Relaxed structures from a DFT study of Zr(NMe2)4 adsorbed on hydroxylated bixbyite In2O3(111), with 3.4 bridging OH per nm²

They can include metastable forms and reference structures, such as a clean host or a free molecule. Learned potentials proposed many of the starting structures, and made any amorphous part.

A slab (C8H36In48N4O78Zr), relaxed in r2SCAN+rVV10 with the first 49 atoms held:
175
Lattice="14.3236 0 0 -7.1618 12.4046 0 0 0 35" pbc="T T F"
H 4.276 0.312 5.001
H 11.913 3.546 5
H 5.291 8.563 5
H 0.086 6.326 5.257
H -1.729 9.163 5.256
H 1.632 9.319 5.257
O 4.125 0.157 5.938
O 12.12 3.493 5.937
O 5.232 8.755 5.94
O -0.043 6.332 6.211
O 1.694 9.202 6.211
O -1.659 9.272 6.21
O 3.449 5.996 6.622
O -3.696 6.417 6.621
O 0.241 12.394 6.621
O 8.838 3.029 6.812
O 5.363 3.233 6.812
O 7.277 6.14 6.812
O 10.528 0.131 6.859
O 2.008 3.218 6.858
O 8.942 9.053 6.859
In -1.904 5.331 7.169
In 3.492 8.091 7.17
In -1.595 11.385 7.169
In 3.666 1.933 7.328
In 7.031 1.986 7.265
In 10.812 2.209 7.328
In 9.084 5.096 7.264
In 5.364 5.319 7.264
In 7 8.26 7.328
In -0.003 8.269 7.389
In 1.7 5.216 7.525
In -3.497 8.32 7.525
In 1.79 11.269 7.525
In 0.347 2.245 7.673
In -5.394 10.978 7.673
In 5.04 11.583 7.672
O 1.87 0.644 7.817
O 12.826 1.298 7.816
O 6.782 10.46 7.818
O -0.257 4.351 8.133
O 3.517 10.007 8.134
O -3.268 10.448 8.133
O 5.279 0.783 8.196
O 11.002 4.181 8.196
O 5.197 7.437 8.195
O -1.653 7.294 8.305
O 1.667 7.327 8.305
O -0.021 10.185 8.306
O 7.301 2.273 9.311
O 5.468 4.967 9.335
O 8.737 5.255 9.341
O 10.552 1.831 9.502
O 3.483 2.368 9.517
O 7.468 8.216 9.558
O 1.944 4.892 9.689
O -3.909 8.276 9.725
O 1.95 11.63 9.684
O 0.289 2.019 9.836
O -5.551 11.133 9.847
O 5.259 11.645 9.842
In 2.058 0.876 10.139
In 12.533 1.344 10.141
In 5.414 1.315 10.193
In 10.499 4.051 10.196
In 5.578 7.086 10.204
In 6.888 10.191 10.153
In 0.001 4.138 10.297
In -3.551 10.333 10.344
In 3.563 10.337 10.305
In 8.751 1.19 10.413
In 7.18 4.158 10.357
In 1.785 6.929 10.449
In 3.827 4.237 10.459
In -2.076 7.398 10.5
In 0.234 10.476 10.471
In 8.923 7.003 10.569
O -0.313 6.254 10.767
O 1.887 9.022 10.764
O 3.894 0.001 10.905
O -1.936 3.38 10.927
O 5.189 9.049 10.944
O -1.612 9.495 10.877
O 6.874 0.067 11.075
O 3.776 6.436 11.127
O 10.821 5.912 11.181
O 8.888 3.285 11.319
O 5.613 3.071 11.375
O 7.035 6.079 11.388
O 12.637 0.925 12.283
O 1.647 1.01 12.278
O 7.171 10.503 12.298
O 9.128 0.823 12.423
O 0.292 3.935 12.443
O 3.341 4.091 12.464
O -3.898 10.245 12.504
O 3.596 10.662 12.486
O 9.116 7.473 12.673
O 1.485 6.975 12.772
O 0.379 10.247 12.766
In -0.345 6.007 12.93
O -1.918 7.553 12.924
In 2.091 9.09 12.935
In -1.676 2.996 13.074
In 5.335 9.423 13.101
In -3.679 12.396 13.053
In -0.005 0.026 13.179
In -1.745 9.652 13.169
In 7.307 0.015 13.259
In 3.489 6.068 13.319
In 8.935 2.865 13.384
In 1.894 2.954 13.446
In 5.231 3.173 13.447
In 10.654 6.145 13.399
In 8.709 9.378 13.426
In 10.819 0.161 13.459
In 7.257 6.285 13.464
O 8.852 4.919 13.746
O -1.805 11.712 13.668
O -1.934 4.949 13.768
O 3.761 8.15 13.781
O 7.025 2.094 13.882
O 5.452 5.247 13.914
O 3.655 1.87 14.049
O 10.881 2.244 14.022
O 6.894 8.321 14.016
O 0.009 1.963 14.381
O -5.555 11.539 14.415
O 5.455 11.466 14.389
O 2.125 4.818 14.686
O 1.912 11.939 14.714
H 0.385 7.937 14.924
O -4.159 9.153 15.124
H 0.905 9.621 15.224
H -0.156 1.975 15.329
H -4.055 10.102 15.27
H 5.51 11.338 15.341
H -5.613 11.711 15.361
C 0.219 8.821 15.543
N -1.168 9.286 15.458
H 2.347 4.758 15.62
H 1.86 12.277 15.613
N 10.405 6.396 15.733
H 8.563 7.49 15.688
H -0.536 11.283 15.84
H 10.118 4.307 15.904
H 8.408 5.733 15.944
H -0.532 6.143 15.857
H -2.527 4.819 15.992
C 9.012 6.62 16.166
C -1.226 10.535 16.24
H -2.219 10.988 16.217
C 10.788 5.082 16.29
Zr -2.771 8.117 16.479
H 0.494 8.559 16.573
C -0.486 6.063 16.948
H -0.66 5.003 17.187
H 0.544 6.303 17.253
H 8.958 6.769 17.256
H 8.721 9.141 17.318
H -0.938 10.355 17.287
H 10.714 5.091 17.385
N -1.466 6.916 17.587
N -3.633 9.122 18.056
C -5.016 9.541 18.143
H -5.099 10.641 18.117
C -1.534 6.605 19.001
H 8.844 9.212 19.084
H -1.812 9.385 19.082
C -2.851 9.718 19.12
H -2.857 10.818 19.062
H -1.745 5.536 19.16
H -0.584 6.821 19.515
H -2.325 7.173 19.489
H -3.248 9.442 20.108

A slab (C8H36In48N4O78Zr), relaxed in r2SCAN+rVV10 with the first 49 atoms held:
175
Lattice="14.3236 0 0 -7.1618 12.4046 0 0 0 35" pbc="T T F"
H 4.276 0.312 5.001
H 11.913 3.546 5
H 5.291 8.563 5
H 0.086 6.326 5.257
H -1.729 9.163 5.256
H 1.632 9.319 5.257
O 4.125 0.157 5.938
O 12.12 3.493 5.937
O 5.232 8.755 5.94
O -0.043 6.332 6.211
O 1.694 9.202 6.211
O -1.659 9.272 6.21
O 3.449 5.996 6.622
O -3.696 6.417 6.621
O 0.241 12.394 6.621
O 8.838 3.029 6.812
O 5.363 3.233 6.812
O 7.277 6.14 6.812
O 10.528 0.131 6.859
O 2.008 3.218 6.858
O 8.942 9.053 6.859
In -1.904 5.331 7.169
In 3.492 8.091 7.17
In -1.595 11.385 7.169
In 3.666 1.933 7.328
In 7.031 1.986 7.265
In 10.812 2.209 7.328
In 9.084 5.096 7.264
In 5.364 5.319 7.264
In 7 8.26 7.328
In -0.003 8.269 7.389
In 1.7 5.216 7.525
In -3.497 8.32 7.525
In 1.79 11.269 7.525
In 0.347 2.245 7.673
In -5.394 10.978 7.673
In 5.04 11.583 7.672
O 1.87 0.644 7.817
O 12.826 1.298 7.816
O 6.782 10.46 7.818
O -0.257 4.351 8.133
O 3.517 10.007 8.134
O -3.268 10.448 8.133
O 5.279 0.783 8.196
O 11.002 4.181 8.196
O 5.197 7.437 8.195
O -1.653 7.294 8.305
O 1.667 7.327 8.305
O -0.021 10.185 8.306
O 7.334 2.217 9.338
O 5.461 4.947 9.318
O 8.722 5.183 9.333
O 3.471 2.349 9.508
O 7.462 8.2 9.515
O 10.538 1.827 9.56
O 1.938 4.9 9.686
O -3.904 8.267 9.685
O 1.957 11.649 9.723
O 0.295 2.025 9.841
O -5.561 11.141 9.833
O 5.254 11.642 9.846
In 2.06 0.872 10.142
In 12.544 1.343 10.144
In 6.888 10.177 10.144
In 5.416 1.285 10.199
In 10.502 4.024 10.205
In 5.579 7.059 10.198
In 0.01 4.146 10.303
In -3.583 10.329 10.293
In 3.562 10.306 10.338
In 7.162 4.11 10.356
In 3.813 4.228 10.432
In -2.057 7.387 10.446
In 1.792 6.961 10.47
In 8.91 6.968 10.454
In 0.281 10.503 10.501
In 8.75 1.175 10.56
O -0.281 6.259 10.768
O -1.594 9.542 10.751
O -1.919 3.384 10.938
O 1.874 9.038 10.869
O 5.21 9.026 10.925
O -3.269 12.384 10.927
O 10.843 5.907 11.122
O 3.769 6.427 11.109
O 6.864 0.082 11.18
O 5.567 3.06 11.336
O 8.893 3.277 11.388
O 7.003 6.008 11.374
O 12.69 0.94 12.288
O 1.651 0.992 12.284
O 7.223 10.46 12.27
O 3.31 4.092 12.439
O -3.9 10.176 12.438
O 0.277 3.957 12.484
O 9.028 7.459 12.458
O 3.651 10.663 12.489
O 9.063 0.784 12.656
O -1.877 7.622 12.748
O 1.499 6.973 12.838
In -0.341 6.04 12.934
In -1.79 9.69 12.909
O 0.344 10.29 12.852
In -1.662 3.077 13.095
In 5.397 9.399 13.079
In -3.716 12.346 13.075
In 2.062 9.113 13.157
In -7.125 12.381 13.177
In 3.508 6.076 13.296
In -3.66 6.342 13.312
In 7.175 0.078 13.415
In 10.937 0.206 13.363
In 5.182 3.226 13.402
In 7.287 6.286 13.445
In 8.768 9.281 13.438
In 1.895 2.936 13.459
In 8.957 2.976 13.464
O 3.841 8.138 13.743
O 6.992 2.251 13.809
O -1.986 5.074 13.783
O -1.896 11.584 13.767
O 8.969 5.057 13.912
O 5.455 5.275 13.89
O 3.675 1.844 14.022
O 10.917 2.294 13.98
O 6.944 8.297 14.045
O 0.036 1.935 14.382
O -5.453 11.406 14.378
O 5.649 11.39 14.392
O 2.223 4.727 14.73
H -0.483 7.99 14.726
O -4.06 8.142 14.686
O 2.939 11.563 15.068
H -0.101 1.949 15.335
H 3.729 11.045 15.272
H 5.851 11.307 15.331
H -5.364 11.541 15.327
H -0.731 9.599 15.408
H 1.734 6.832 15.526
C -0.171 8.66 15.54
N 1.27 8.904 15.546
H 2.547 4.593 15.626
H -4.259 7.959 15.609
N 7.579 0.05 15.742
H 9.31 1.306 15.683
H 5.693 1.023 15.876
H 7.791 2.128 16.122
C 1.953 7.732 16.111
H 3.032 7.888 16.099
C 8.366 1.203 16.22
H -1.522 11.698 16.177
C 6.235 0.191 16.341
H -0.512 8.196 16.473
Zr 1.6 10.768 16.564
H 11.463 0.115 16.958
H 1.619 7.543 17.141
H 8.608 1.092 17.295
H 6.316 0.378 17.417
H 5.457 11.285 17.527
N 3.416 10.724 17.591
H -1.272 9.811 17.661
C 4.454 11.722 17.689
H 4.533 9.089 18.334
N 0.523 10.684 18.368
H 2.782 8.974 18.571
C 3.625 9.667 18.561
C -0.832 10.212 18.575
H 4.488 12.184 18.689
H -1.495 11.019 18.925
H -0.865 9.418 19.336
H 2.002 11.689 19.478
H 3.734 10.063 19.583
C 0.989 11.303 19.595
H 0.338 12.141 19.892
H 0.989 10.59 20.435

A slab (C8H36In48N4O78Zr), relaxed in r2SCAN+rVV10 with the first 49 atoms held:
175
Lattice="14.3236 0 0 -7.1618 12.4046 0 0 0 35" pbc="T T F"
H 4.276 0.312 5.001
H 11.913 3.546 5
H 5.291 8.563 5
H 0.086 6.326 5.257
H -1.729 9.163 5.256
H 1.632 9.319 5.257
O 4.125 0.157 5.938
O 12.12 3.493 5.937
O 5.232 8.755 5.94
O -0.043 6.332 6.211
O 1.694 9.202 6.211
O -1.659 9.272 6.21
O 3.449 5.996 6.622
O -3.696 6.417 6.621
O 0.241 12.394 6.621
O 8.838 3.029 6.812
O 5.363 3.233 6.812
O 7.277 6.14 6.812
O 10.528 0.131 6.859
O 2.008 3.218 6.858
O 8.942 9.053 6.859
In -1.904 5.331 7.169
In 3.492 8.091 7.17
In -1.595 11.385 7.169
In 3.666 1.933 7.328
In 7.031 1.986 7.265
In 10.812 2.209 7.328
In 9.084 5.096 7.264
In 5.364 5.319 7.264
In 7 8.26 7.328
In -0.003 8.269 7.389
In 1.7 5.216 7.525
In -3.497 8.32 7.525
In 1.79 11.269 7.525
In 0.347 2.245 7.673
In -5.394 10.978 7.673
In 5.04 11.583 7.672
O 1.87 0.644 7.817
O 12.826 1.298 7.816
O 6.782 10.46 7.818
O -0.257 4.351 8.133
O 3.517 10.007 8.134
O -3.268 10.448 8.133
O 5.279 0.783 8.196
O 11.002 4.181 8.196
O 5.197 7.437 8.195
O -1.653 7.294 8.305
O 1.667 7.327 8.305
O -0.021 10.185 8.306
O 7.323 2.252 9.324
O 5.458 4.939 9.325
O 8.728 5.203 9.334
O 10.552 1.84 9.535
O 3.472 2.353 9.523
O 7.455 8.213 9.522
O 1.938 4.897 9.692
O -3.904 8.278 9.689
O 1.963 11.641 9.7
O 0.297 2.027 9.843
O -5.558 11.141 9.843
O 5.246 11.642 9.851
In 2.05 0.872 10.169
In 5.387 1.313 10.184
In 12.547 1.344 10.151
In 10.508 4.044 10.207
In 5.574 7.072 10.203
In 6.885 10.188 10.16
In 0.005 4.149 10.31
In -3.579 10.336 10.307
In 3.553 10.302 10.339
In 7.166 4.129 10.364
In 8.765 1.191 10.473
In 3.814 4.233 10.452
In 1.791 6.951 10.479
In 8.909 6.985 10.459
In -2.055 7.394 10.454
In 0.284 10.465 10.462
O -0.29 6.258 10.78
O 1.877 9.022 10.849
O -1.607 9.532 10.767
O -1.925 3.387 10.939
O 5.205 9.04 10.938
O -3.271 12.392 10.95
O 6.851 0.069 11.052
O 10.852 5.924 11.132
O 3.776 6.415 11.114
O 5.607 3.041 11.383
O 8.893 3.293 11.377
O 7.002 6.026 11.375
O 12.678 0.949 12.285
O 1.636 0.98 12.315
O 7.211 10.476 12.297
O 9.083 0.788 12.53
O 0.272 3.95 12.489
O 3.328 4.071 12.455
O 9.042 7.472 12.461
O -3.879 10.196 12.481
O 3.571 10.629 12.507
O 1.505 6.977 12.822
O -1.851 7.631 12.807
O 0.341 10.316 12.762
In -1.771 9.699 12.942
In -0.336 6.039 12.954
In -1.68 3.062 13.1
In 5.383 9.415 13.095
In -3.715 12.345 13.109
In 7.178 0.07 13.169
In 2.067 9.112 13.171
In 7.161 12.386 13.233
In 3.524 6.054 13.304
In -3.657 6.344 13.326
In 10.914 0.161 13.378
In 8.963 2.951 13.448
In 5.212 3.174 13.449
In 7.292 6.282 13.446
In 1.89 2.934 13.465
In 8.764 9.286 13.455
O 3.876 8.098 13.745
O -1.993 5.06 13.779
O -1.833 11.631 13.786
O 7.038 2.113 13.896
O 8.965 5.038 13.891
O 5.486 5.223 13.902
O 3.67 1.838 14.042
O 10.893 2.26 13.994
O 6.943 8.289 14.035
O 5.487 11.43 14.335
O 0.017 1.938 14.401
O -5.481 11.402 14.406
O 2.209 4.748 14.71
O -4.089 8.125 14.699
O 2.411 11.972 15.039
H -0.518 8.803 15.185
H 1.304 7.061 15.298
H 5.252 11.248 15.286
H -0.133 1.937 15.353
H -0.083 10.515 15.358
H -5.42 11.517 15.361
H 9.457 0.415 15.489
N 1.568 9.174 15.46
H 2.434 4.674 15.642
H -4.235 7.971 15.636
C 0.16 9.508 15.701
H 2.849 7.567 15.965
C 1.782 7.801 15.951
H 4.984 8.656 16.204
H 6.461 9.593 16.223
H 7.396 0.351 16.326
H -0.092 9.428 16.77
C 5.526 9.418 16.775
Zr 2.635 10.635 16.816
N 4.74 10.638 16.901
H 1.377 7.683 16.96
H 8.061 1.756 17.166
H 6.415 11.898 17.197
C 7.802 0.691 17.282
H 12.029 0.162 17.736
C 5.451 11.645 17.67
N 1.773 12.298 17.699
H 5.795 8.999 17.755
H 6.984 0.643 18.017
H 3.841 8.22 18.346
N 2.182 9.51 18.526
H 5.675 11.306 18.692
C 9.393 0.283 19.016
H 9.779 1.314 19.022
H 2.407 7.464 19.046
C 2.984 8.402 18.998
H 0.411 10.511 19.042
H 0.373 8.761 19.335
C 1.013 9.659 19.364
H 3.028 12.026 19.363
H 8.582 0.236 19.759
H 3.372 8.587 20.012
H 1.286 9.814 20.42

A slab (C8H36In48N4O78Zr), relaxed in r2SCAN+rVV10 with the first 49 atoms held:
175
Lattice="14.3236 0 0 -7.1618 12.4046 0 0 0 35" pbc="T T F"
H 4.276 0.312 5.001
H 11.913 3.546 5
H 5.291 8.563 5
H 0.086 6.326 5.257
H -1.729 9.163 5.256
H 1.632 9.319 5.257
O 4.125 0.157 5.938
O 12.12 3.493 5.937
O 5.232 8.755 5.94
O -0.043 6.332 6.211
O 1.694 9.202 6.211
O -1.659 9.272 6.21
O 3.449 5.996 6.622
O -3.696 6.417 6.621
O 0.241 12.394 6.621
O 8.838 3.029 6.812
O 5.363 3.233 6.812
O 7.277 6.14 6.812
O 10.528 0.131 6.859
O 2.008 3.218 6.858
O 8.942 9.053 6.859
In -1.904 5.331 7.169
In 3.492 8.091 7.17
In -1.595 11.385 7.169
In 3.666 1.933 7.328
In 7.031 1.986 7.265
In 10.812 2.209 7.328
In 9.084 5.096 7.264
In 5.364 5.319 7.264
In 7 8.26 7.328
In -0.003 8.269 7.389
In 1.7 5.216 7.525
In -3.497 8.32 7.525
In 1.79 11.269 7.525
In 0.347 2.245 7.673
In -5.394 10.978 7.673
In 5.04 11.583 7.672
O 1.87 0.644 7.817
O 12.826 1.298 7.816
O 6.782 10.46 7.818
O -0.257 4.351 8.133
O 3.517 10.007 8.134
O -3.268 10.448 8.133
O 5.279 0.783 8.196
O 11.002 4.181 8.196
O 5.197 7.437 8.195
O -1.653 7.294 8.305
O 1.667 7.327 8.305
O -0.021 10.185 8.306
O 7.285 2.252 9.338
O 5.418 4.946 9.333
O 8.709 5.213 9.318
O 10.53 1.839 9.518
O 7.457 8.232 9.523
O 3.465 2.352 9.569
O 1.955 4.885 9.705
O -3.888 8.276 9.683
O 1.944 11.644 9.692
O 0.293 2.005 9.843
O -5.556 11.129 9.846
O 5.253 11.637 9.834
In 12.528 1.331 10.142
In 2.04 0.858 10.183
In 5.388 1.301 10.211
In 10.501 4.044 10.204
In 5.601 7.085 10.182
In 6.89 10.205 10.186
In 0.014 4.133 10.322
In 7.145 4.152 10.345
In -3.568 10.312 10.302
In 3.57 10.331 10.306
In 8.916 6.994 10.44
In 8.74 1.199 10.456
In 3.793 4.222 10.547
In 1.761 6.925 10.463
In -2.028 7.368 10.464
In 0.258 10.489 10.461
O -0.275 6.239 10.829
O 1.891 9.017 10.769
O -1.596 9.498 10.792
O -1.925 3.362 10.899
O -3.276 12.36 10.915
O 5.204 9.041 10.957
O 6.841 0.056 11.134
O 10.828 5.945 11.087
O 3.789 6.44 11.077
O 5.549 3.101 11.371
O 8.871 3.343 11.368
O 7.005 6.043 11.372
O 1.623 0.947 12.35
O 12.589 0.89 12.276
O 7.18 10.558 12.328
O 9.032 7.51 12.444
O 9.095 0.849 12.457
O 0.328 3.904 12.454
O -3.864 10.172 12.479
O 3.584 10.674 12.465
O 3.271 4.215 12.684
O 1.572 6.97 12.84
O 0.374 10.207 12.787
O -1.813 7.574 12.868
In 2.111 9.1 12.948
In -1.672 2.971 13.04
In -1.747 9.635 12.978
In -0.297 5.941 13.07
In 5.391 9.488 13.106
In -3.646 12.274 13.065
In 3.68 6.226 13.193
In 7.303 0.004 13.327
In 14.271 0.085 13.32
In -3.668 6.352 13.278
In 10.797 0.172 13.449
In 8.964 2.963 13.435
In 5.291 3.217 13.446
In 7.343 6.333 13.439
In 1.884 2.814 13.503
In 8.745 9.332 13.455
O -2.13 4.951 13.589
O 3.827 1.783 13.76
O 3.828 8.225 13.806
O -1.771 11.55 13.807
O 7.066 2.14 13.904
O 8.973 5.061 13.916
O 5.529 5.299 13.879
O 6.924 8.331 14.029
O 10.861 2.255 14.05
O -5.511 11.412 14.422
O 5.419 11.432 14.392
O -0.239 2.068 14.485
O -4.119 8.143 14.679
O 1.903 11.887 14.695
O 0.254 5.221 15.09
H 11.542 3.873 15.316
H 5.499 11.321 15.346
H -5.406 11.476 15.377
H 2.732 5.103 15.58
H -4.226 8.019 15.626
H 1.846 12.07 15.636
N 2.091 3.104 15.749
H 4.056 3.925 15.711
H 0.455 5.957 15.674
H 3.583 1.61 16.019
H -2.006 6.008 15.977
C 3.039 4.165 16.054
H 12.634 0.833 16.201
H 1.907 1.05 16.202
Zr -0.105 3.339 16.247
N 11.848 3.984 16.286
C 2.592 1.878 16.396
H 10.623 5.704 16.447
C -2.656 5.409 16.611
H 10.937 2.144 16.729
H 9.912 3.553 17.042
H 6.61 12.093 16.956
C 13.161 0.599 17.128
C 10.936 3.165 17.102
H 3.108 4.342 17.135
H 1.536 6.059 17.172
N -0.344 1.711 17.543
H 2.646 2.02 17.482
H -2.398 5.581 17.655
H 12.41 0.331 17.891
N 0.189 4.607 17.936
C 0.893 5.868 18.033
H 11.258 3.174 18.143
H 0.195 6.718 18.138
H 0.947 0.497 18.684
C 0.317 1.396 18.787
H 1.551 5.9 18.916
H 0.957 2.217 19.105
H -1.105 3.499 19.178
C -0.501 4.403 19.198
H -1.165 5.252 19.431
H -0.402 1.186 19.595
H 0.202 4.326 20.043
